Crystal, Space group, Functional, Elastic Debye temperature [K], experiment
SrCl2, Pnnm, DFT (PBE), 178.5, "SrCl2 (fluorite, Fm-3m): Debye temperature = 235.7 K (single crystal, 300 K, from elastic constants, isotropic Hill average from single-crystal elastic constants, ultrasonic pulse)"